First-principles data

We ran DFT (r2SCAN) on the (001) Mg₅Pd₆Sn surface (P2/m) (13.2 Å film) and found that its mean nearest-neighbor separation is 2.704 Å, its film thickness measured between the outermost atomic centers is 11.30 Å and its shortest interatomic distance is 2.627 Å.
When the Si_Al defect in Sr₃TaAl₂O₉ (P3̄m1) (1 in 6) is calculated with hybrid DFT (HSE06), the ΔE_sub is -1.82 eV.
When Nb₂WS₅Se (Cm) is calculated with vdW-DF, the DOS near E_F (about ±0.2 eV) is 0.674 states/eV per atom.
When the (112̄0) MgB surface (R3̄m) (6.2 Å film) is calculated with WC, the work function φ is 4.13 eV.
We ran DFT (PBEsol) on Sc2Ag3 (I4/mmm) and found that its compression modulus is 98 GPa.
We ran hybrid DFT (HSE06) on InAlAsSb (Pmn2₁) and found that its calculated minimum direct band gap is 1.066 eV.
When the Mo_W defect in WTi₂VC₄ (P1̄) (1 in 4) is calculated with r2SCAN+rVV10, the DOS near E_F (about ±0.4 eV) is 0.365 states/eV per atom.
When a sheet of Zr3TaSe7Te (Cm) (2 layers) is calculated with r2SCAN+D3(BJ), the work function φ is 5.07 eV.
We ran DFT (PBEsol) on a (11-20) film of Ba2PdGe (about 9 Å thick (on the ordered crystal's own axes), with Ni for the outermost Pd) and found that its work function φ is 2.57 eV.
We ran r2SCAN+rVV10 on Co substituting for Si in Bi4Si3O12 (I-43d) (1 in 6) and found that its net magnetic moment of the simulation cell (spin only) is 5 Bohr magnetons and its largest atomic spin magnetic moment is 3.053 Bohr magnetons.
We ran DFT (PBEsol) on the (110) ZrTiNbN₃ surface (I4mm) (4.4 Å film) and found that its DOS near E_F (about ±0.2 eV) is 0.545 states/eV per atom.
When the (101̄0) Sc₆Sn₂Si surface (P6̄2m) (19.9 Å film) is calculated with DFT (LDA), the DOS near E_F (about ±0.2 eV) is 1.606 states/eV per atom.